Computed values

ZrMo2N in P4/nmm, #129; r2SCAN meta-GGA; formation energy from the elements -0.9 eV/atom